Computed values

| Formula | Case | Method | Remark | Result |
|---|---|---|---|---|
| unsupported 6-cation-layer (100) slab cleaved from ferroelectric o-Hf0.5Zr0.5O2 (Pca21) | c-axis polarization, alternating hafnium and zirconium planes, NH3 uptake of 2 per 26 Å² per side | PBEsol on r2SCAN+rVV10 geometries | not checked against measurements; the bare film is only metastable | reaction energy per NH3 taken up by the bare film (negative if exothermic) -0.876 eV |
| t-HfO2 (001) slab in vacuum (P42/nmc, 6 cation layers) | 1 adsorbed HF per face per 25 Å² surface unit cell, indices based on a 3.6 × 3.6 × 5.2 Å unit cell | one-shot HSE06 on r2SCAN+rVV10 orbitals and geometries | not checked against measurements; the film left that phase as it relaxed, and what it became depends on the search; the bare film is only metastable | reaction energy per HF taken up by the bare film (negative if exothermic) -2.610 eV |
| unsupported 8-cation-layer (101) slab cleaved from ferroelectric o-ZrO2 (Pca21) | polar direction c, 37 Å² surface cell with 1 H⁺ attached to the negative face and 1 Cl⁻ to the positive face | HSE06 on r2SCAN+rVV10 geometries | not checked against measurements; the bare film is only metastable | adsorption energy ΔE_ads of HCl on the bare slab, normalized per pair of surface charges added (negative if stabilizing) -3.388 eV |